Simulation summary

Crystal, Symmetry, Case, Method, Remark, Result
ZrAgZn₂, Fm3̄m, "(110) surface, 6.8 Å film", r2SCAN+SOC, -, density of states within about 0.2 eV of the Fermi level 0.589 states/eV per atom
TaRhAl₂, P4/mmm, "(110) surface, 8.3 Å film", r2SCAN+SOC, -, density of states within about 0.2 eV of the Fermi level 0.528 states/eV per atom
CrZrCN, R3m, "(11-20) surface, 4.7 Å film", r²SCAN, not the ground state, density of states within about 0.2 eV of the Fermi level 0.350 states/eV per atom; spin polarisation near the Fermi level -23.23 %; largest spin moment on one atom 2.416 μB
Zr₂Nb₂Pd, I4/mmm, "(101) surface, 6.5 Å film", r²SCAN, -, density of states within about 0.2 eV of the Fermi level 1.208 states/eV per atom
IrNiCu₄, P4/mmm, -, GGA-PBEsol, -, density of states within about 0.2 eV of the Fermi level 0.792 states/eV per atom; shear modulus (Hill average) 70.54 GPa; Young's modulus (Hill average) 189.9 GPa; elastic constant C11 301.5 GPa; elastic constant C12 156.9 GPa; elastic constant C13 183.8 GPa
CaPd₄Bi₂, P4₂/mnm, "(100) surface, 4.0 Å film", r²SCAN, -, density of states within about 0.2 eV of the Fermi level 0.761 states/eV per atom
SrNiAl₂, Cmcm, -, HSE, -, density of states within about 0.2 eV of the Fermi level 0.372 states/eV per atom
TaNbSi, -, "(110)-oriented slab, about 9 Å thick ({112} on the underlying tetragonal axes), with Zr for the outermost Ta", r²SCAN, -, density of states within about 0.2 eV of the Fermi level 0.747 states/eV per atom
NbSn, Cmcm, "(001) surface, 17.7 Å film", GGA-PBEsol, -, density of states within about 0.2 eV of the Fermi level 0.602 states/eV per atom
Mg₃Ru₂PtSn₃, P6̄2m, -, HSE03, doubtful, density of states within about 0.2 eV of the Fermi level 0.421 states/eV per atom
LaScGa₂, Fm3̄m, -, r2SCAN+SOC, -, density of states within about 0.2 eV of the Fermi level 0.466 states/eV per atom; mean Fermi velocity 5.097 10⁵ m/s
Ti6MoCo5, Cmmm, "(010) surface, 6.3 Å film", SG4, doubtful, density of states within about 0.2 eV of the Fermi level 0.780 states/eV per atom